Computed values

Within PBE, Tl3SbS4 in P-1 is found to have an E_form of -0.30 eV atom⁻¹.